monoclinic CaPbGa2O5 [Cm]
functional: HSE06
remark: doubtful: it includes the strain energy of another functional's geometry
energy of mixing from Ca2Ga2O5 and Pb2Ga2O5 in the Ima2 structure: 16.48 meV/atom

Ca3PbGa4O10 [P1]
functional: WC
remark: doubtful: it includes the strain energy of another functional's geometry
energy of mixing from Ca2Ga2O5 and Pb2Ga2O5 in the Ima2 structure: 3.432 meV/atom